Simulation summary

| compound | system | method | remark | relative energy (rutile = 0) [meV per formula unit] |
|---|---|---|---|---|
| TiO2 (anatase, 8 f.u.) with Ti partially replaced by 1 Al and 1 Sb | most stable configuration found, fully relaxed cell | DFT-PBEsol | the same calculation in r2SCAN+rVV10 missed its lab check; these methods wrongly put other TiO2 phases below rutile | -7.5 |
| anatase-type TiO2 doped with 2 Ti-site V and 2 O-site N per 8 formula units | most stable configuration found, fully relaxed cell | HSE06 on r2SCAN+rVV10 geometries | the same calculation in r2SCAN+rVV10 missed its lab check; these methods wrongly put other TiO2 phases below rutile | -102.0 |
| anatase-phase TiO2 with 2 Bi substituted for Ti and 1 O atom removed in a cell of 12 formula units | most stable configuration found, fully relaxed cell | HSE06 on r2SCAN+rVV10 geometries | the same calculation in r2SCAN+rVV10 missed its lab check; the rutile cell is partly reconstructed; the rutile cell can't hold a distortion that may lower it; the anatase cell is partly reconstructed; these methods wrongly put other TiO2 phases below rutile | -122.9 |
| brookite TiO2 with 2 Al for Ti and 2 Cl for O in 8 formula units | lowest arrangement found, stress-free | r2SCAN+rVV10 | this method missed its lab check; these methods wrongly put other TiO2 phases below rutile; the brookite cell's phonons weren't tested | -49.4 |
| TiO2 (anatase, 8 f.u.) with Ti partially replaced by 1 Sc and 1 V | most stable configuration found, fully relaxed cell | DFT (LDA) | the same calculation in r2SCAN+rVV10 missed its lab check; these methods wrongly put other TiO2 phases below rutile | -14.2 |
| anatase TiO2 with 1 Al for Ti and 1 V for Ti in 16 formula units | lowest arrangement found, stress-free | HSE06 on r2SCAN+rVV10 geometries | the same calculation in r2SCAN+rVV10 missed its lab check; these methods wrongly put other TiO2 phases below rutile | -64.0 |
| TiO2 (anatase, 8 f.u.) with Er on 1 of the Ti sites and 1 H in interstitial positions | most stable configuration found, fully relaxed cell | r2SCAN+rVV10 | this method missed its lab check; these methods wrongly put other TiO2 phases below rutile | 9.8 |
| anatase TiO2 with 2 Sc for Ti and 2 Sb for Ti in 8 formula units | lowest arrangement found, stress-free | HSE06 on r2SCAN+rVV10 geometries | the same calculation in r2SCAN+rVV10 missed its lab check; these methods wrongly put other TiO2 phases below rutile | -8.9 |
| brookite TiO2 with 1 Al for Ti and 1 Cl for O in 8 formula units | most stable configuration found, fully relaxed cell | r2SCAN+rVV10 | this method missed its lab check; these methods wrongly put other TiO2 phases below rutile; the brookite cell's phonons weren't tested | -20.9 |
| anatase-phase TiO2 with 2 Lu substituted for Ti and 1 O atom removed in a cell of 12 formula units | most stable configuration found, fully relaxed cell | DFT-PBEsol | the same calculation in r2SCAN+rVV10 missed its lab check; the rutile cell can't hold a distortion that may lower it; these methods wrongly put other TiO2 phases below rutile | -68.3 |
| α-PbO2-type TiO2 with 1 Y for Ti and 1 V for Ti in 8 formula units | lowest arrangement found, stress-free | DFT-PBEsol | the same calculation in r2SCAN+rVV10 missed its lab check; functionals give different forms of the rutile cell; the α-PbO2-type cell is partly reconstructed; these methods wrongly put other TiO2 phases below rutile; the α-PbO2-type cell's phonons weren't tested | -54.8 |
| α-PbO2-type TiO2 supercell of 8 formula units with 1 Ti replaced by Ga and another 1 by Sb | most stable configuration found, fully relaxed cell | DFT-PBEsol | the same calculation in r2SCAN+rVV10 missed its lab check; these methods wrongly put other TiO2 phases below rutile; the α-PbO2-type cell's phonons weren't tested | -12.7 |
| 8-formula-unit anatase TiO2 cell containing 2 In_Ti and 2 Cl_O | most stable configuration found, fully relaxed cell | r2SCAN+rVV10 | this method missed its lab check; the anatase cell is probably only metastable; these methods wrongly put other TiO2 phases below rutile | 64.5 |
| α-PbO2-type TiO2 supercell of 8 formula units with 1 Ti replaced by La and another 1 by Ta | most stable configuration found, fully relaxed cell | DFT-PBEsol | the same calculation in r2SCAN+rVV10 missed its lab check; the rutile cell is partly reconstructed; the α-PbO2-type cell is partly reconstructed; these methods wrongly put other TiO2 phases below rutile; the α-PbO2-type cell's phonons weren't tested | -95.2 |
| 16-formula-unit anatase TiO2 cell containing 1 Sr_Ti and 2 F_O | most stable configuration found, fully relaxed cell | DFT-PBEsol | the same calculation in r2SCAN+rVV10 missed its lab check; the rutile cell can't hold a distortion that may lower it; these methods wrongly put other TiO2 phases below rutile | -116.7 |
| TiO2 (anatase, 8 f.u.) with Ti partially replaced by 1 Dy and 1 Ta | most stable configuration found, fully relaxed cell | r2SCAN+rVV10 | this method missed its lab check; these methods wrongly put other TiO2 phases below rutile | -13.3 |